With r2SCAN, we obtain for oxygen vacancy with 2 incorporated fluorine atoms near the interface of amorphous HfO2 on amorphous SiO2 (in the amorphous HfO2, 2.7 Å away from interface 1) (remark: one site in one model; not checked against measurements) a binding energy of 2 F relative to free atoms (positive = bound), in charge state +1 before and after of 8.28 eV.